DFT results

## amorphous InGaZnO4 cooled from the melt at 270 K/ps, Zn atom (with a share of the trapped electrons; neighbours O at 1.95, 1.97 and 2.01 Å; nearest metal Ga at 2.56 Å; 1.66 Å from the defect) at an O vacancy (charge 0; the missing O was bonded to 1 In, 1 Ga and 2 Zn; nearest metals Zn at 1.7 Å, Zn at 1.7 Å, Ga at 1.7 Å, In at 2.4 Å and In at 3.4 Å)
HSE06 ΔSCF on r²SCAN geometries results
remark: not checked against measurements; a learned potential made the glass; includes a lasting rearrangement of the glass
core-level Zn 2p binding-energy shift (relative to its element's mean in the defect-free film): -0.47 eV